DFT results

formula  system  theory  remark  energy of the TS with respect to the neutral site alone and an isolated hydrogen atom [eV]
O vacancy near the interface of SiO2 on polar GaN surfaces  3.0 Å into the amorphous SiO2 from interface 1, the Ga face, (0001), of GaN against SiO2, total charge 0, reaction: among the atoms of Si-Si + a free H atom, a step that breaks Ga-O and forms Si-H  HISS  one path at one site in one model; a more direct path may be much lower; a doubtful saddle; no saddle lies above both ends; not checked against measurements  -1.04